DFT results

With DFT (PBEsol), we obtain for rocksalt InN (space group Fm-3m) (+3% uniaxial deformation along [110]) a lowest zone-center optical phonon frequency (negative if imaginary) of 216.8 cm-1. Calculations on CdSnTeO6 (space group P312) with r2SCAN meta-GGA yield a lowest zone-center optical phonon frequency (negative if imaginary) of 112.0 cm-1. With PET-OMat-S (machine-learned potential), we obtain for SnGe4C7 (space group P3m1) a lowest zone-center optical phonon frequency (negative if imaginary) of -27.02 cm-1. Calculations on intermetallic PtCo2Pd (space group P4mm) with r2SCAN meta-GGA (remark: doubtful: it relaxed to a cell whose proportions differ from the given one's by over 8%) yield a lowest zone-center optical phonon frequency (negative if imaginary) of 99.80 cm-1. With rVV10, we obtain for BiSb3P4S4 (space group P1) a lowest zone-center optical phonon frequency (negative if imaginary) of 34.81 cm-1. Calculations on zirconium sulfide (Zr2S) (space group P63/mmc) with PET-OMat-S (machine-learned potential) yield a lowest zone-center optical phonon frequency (negative if imaginary) of 89.70 cm-1. Calculations on intermetallic CaYPt2 (space group P4/mmm) (+0.75% uniaxial deformation along [001]) with PET-OMat-S (machine-learned potential) yield a lowest zone-center optical phonon frequency (negative if imaginary) of 67.07 cm-1. Calculations on YFe2Ga2C (space group P4/mmm) with MACE-MPA-0 (machine-learned potential) yield a lowest zone-center optical phonon frequency (negative if imaginary) of 84.72 cm-1. With PBEsol+D3(BJ)-ATM, we obtain for aluminum selenide (Al2Se5) (space group I4/m) a lowest zone-center optical phonon frequency (negative if imaginary) of 99.76 cm-1, a mean electronic dielectric constant ε_∞ of 11.29, a long-wavelength refractive index n_∞ averaged over polarisation directions of 3.361 and a birefringence n_∥ − n_⊥ relative to the optic axis of -0.904. Calculations on CsCl-type RhAl ((111) biaxial strain, ε = -1%) with PET-OMat-S (machine-learned potential) yield a lowest zone-center optical phonon frequency (negative if imaginary) of 263.6 cm-1. With r2SCAN meta-GGA, we obtain for Cs2La2ZnCdS6 (space group Amm2) a lowest zone-center optical phonon frequency (negative if imaginary) of 33.67 cm-1, a mean electronic dielectric constant ε_∞ of 4.313 and a long-wavelength refractive index n_∞ averaged over polarisation directions of 2.077. Calculations on Al6P2As3Sb (space group Pmm2) with PET-OMAD-S+D3(BJ) (machine-learned potential) yield a lowest zone-center optical phonon frequency (negative if imaginary) of 55.11 cm-1, a lattice thermal conductivity at 300 K, averaged over x, y and z of 19.91 W/mK and a mean κ_lat of the monoisotopic crystal at T = 300 K of 20.02 W/mK. Calculations on RbY2InS4 (space group P-6m2) (+2% biaxial strain in the (11-20) plane) with DFT (PBEsol) yield a lowest zone-center optical phonon frequency (negative if imaginary) of 36.81 cm-1, a mean electronic dielectric constant ε_∞ of 6.418 and a long-wavelength refractive index n_∞ averaged over polarisation directions of 2.533. Calculations on magnesium silver aluminum selenide (Mg2AgAlSe4) (space group I-42m) with PET-OMAD-S (machine-learned potential) yield a lowest zone-center optical phonon frequency (negative if imaginary) of 45.42 cm-1. With r2SCAN meta-GGA, we obtain for intermetallic Co2Fe3 (space group C2/m) a lowest zone-center optical phonon frequency (negative if imaginary) of 171.4 cm-1. Calculations on PbGe2S6 (space group Fdd2) with r2SCAN meta-GGA yield a lowest zone-center optical phonon frequency (negative if imaginary) of 32.83 cm-1 and a long-wavelength refractive index n_∞ averaged over polarisation directions of 2.354.